DFT results

Q: What does r2SCAN meta-GGA give for Na2Cd2OTe2 (P63/mmc)?
A: The V/N is 26.4 A^3/atom.

Q: What does r2SCAN+rVV10 give for hexagonal Nb7MnSe14 (P-6, #174)?
A: The V/N is 22.9 A^3/atom.

Task: estimate the r2SCAN meta-GGA result for triclinic CuSiO (P-1, #2).
Answer: V/N 13.6 A^3/atom

Q: What does HSE06 hybrid DFT give for triclinic NbGa2O5 (P-1, #2)?
A: The V/N is 11.6 A^3/atom.

Q: What does r2SCAN meta-GGA give for monoclinic NiAgNa2F6 (P21/c, #14)?
A: The V/N is 12.6 A^3/atom.

Task: estimate the r2SCAN meta-GGA result for Sc3TiO2N2 (P4/mmm) (no spin).
Answer: V/N 10.7 A^3/atom

Q: What does r2SCAN+rVV10 give for monoclinic ScLaC2 (C2/m, #12)?
A: The V/N is 17.7 A^3/atom.

Q: What does r2SCAN+rVV10 give for orthorhombic Mg3Cs2Te4 (Ibam, #72)?
A: The V/N is 37.4 A^3/atom.